DFT results

AsBiLa$_4$PTe (space group P2/m) / r²SCAN / lattice constant a 7.729 Å / lattice constant b 4.459 Å / lattice constant c 7.856 Å / density 6.476 g/cm³ / mean distance to the nearest neighbour 3.113 Å / mean distance from As to its 6 nearest neighbours 3.092 Å
AgZn4 (space group Immm), (001) surface, 6.8 Å film / OFR2 / work function 4.23 eV
AgCs$_3$K$_2$Sb$_2$ (space group R-3m) / optPBE-vdW / calculated smallest direct gap 1.364 eV
B2 InPd, Fe$_{\mathrm{Pd}}$ center, 6.25% Fe-doped / PBEsol / lattice constant a 3.242 Å / mean distance from the doped site to its 8 nearest neighbours 2.774 Å / change in volume per atom -0.540 %